Computed values

Formula  Space group  System  experiment  Method  Remark  Result
BaMgAg(001) slab  Pnma, #62  17.9 Å film  -  TM  doubtful  density of states within about 0.2 eV of the Fermi energy 0.759 states/eV per atom
Ge$_2$SnF$_8$  C2/m, #12  -  -  HSEsol  -  calculated band gap 4.42 eV
ordered W$_{0.5}$Mo$_{0.5}$S$_2$  Cmm2, #35  free-standing 2D crystal, 1 layer  -  rVV10  -  E$_{vac}$ − E$_{CBM}$ 4.31 eV
α-Ga2O3  R-3c  Be substituting for Ga, 1 in 16  undoped Ga2O3 (α, corundum, R-3c): band gap = 5.1 eV  r2SCAN  -  calculated maximum gap around the Fermi energy 3.522 eV; calculated HOMO-LUMO gap 0.000 eV
InSiTe$_3$  P$\bar{3}$1m, #162  Ru incorporated on the In sublattice, 1 in 6  -  r2SCAN+rVV10  -  a 7.026 Å; unit-cell parameter c 7.160 Å; mean dopant–neighbour distance over the 6 closest atoms 2.715 Å; lattice volume change on a per-atom basis -2.502 %
Nb4RhPt3  P4/mmm  (110) surface, 9.9 Å film  -  SOGGA  -  density of states within about 0.2 eV of the Fermi energy 0.929 states/eV per atom
La$_4$AgZn$_3$  P4/mmm, #123  Zr incorporated on the La sublattice (next to 4 Ag, 6 La and 4 Zn), 1 in 16  -  r2SCAN  -  density of states within about 0.4 eV of the Fermi energy 0.903 states/eV per atom
VW$_4$Si$_3$(101) slab  I4/mcm, #140  10.7 Å film  -  r2SCAN+SOC  -  workfunction 4.53 eV
Mg$_3$Zn$_4$S$_2$Se$_5$  R3m, #160  Sb incorporated on the S sublattice (next to 4 Zn), 1 in 6  -  LDA  -  net spin magnetic moment per cell 1 μ_B; highest spin moment of any atom 0.420 μ_B
MgAc$_2$O$_4$  I4/mmm, #139  -  -  MS2  -  calculated maximum gap around the Fermi energy 2.654 eV; calculated HOMO-LUMO gap 2.654 eV
CaMgGa2Al  I-4m2  -  -  PBEsol  -  enthalpy of formation -0.37 eV/atom
CaSb2F12  C2  sheet, 1 layer  -  rVV10  -  enthalpy of formation -2.65 eV/atom